First-principles data

When Pd in place of one Ru atom 4.4 Å below the Ru(10-11) surface is calculated with r2SCAN+rVV10 on rescaled rev-vdW-DF2 geometries (remark: the same calculation in rev-vdW-DF2 missed its lab check on pure metals), the substitution energy (Pd taken from solid Pd, Ru returned to solid Ru) is 0.55 eV.

We ran rev-vdW-DF2 on substitutional Ga on the Ta site 3.7 Å below the N-terminated ε-TaN(101̄1) surface (remark: this method missed its lab check on pure metals) and found that its substitution energy (Ga taken from gaseous GaH3 minus 3/2 H2, Ta returned to solid Ta) is 2.89 eV.